Computed values

An Al-vacancy complex (Al<sub>Si</sub>–V<sub>Si</sub>) in Si (charge -2, spin 1/2, about C2h symmetry, nucleus: Si with 3 Si at 2.35 to 2.41 Å and 1 Al at 2.74 Å, with the most spin, mean of 4 alike) was studied in DFT-HSE06 (remark: the isotropic part lacks core polarization), where its ²⁹Si a<sub>iso</sub> equals -155 MHz and its anisotropic ²⁹Si hyperfine constant b (A∥ = a + 2b) equals -16.1 MHz.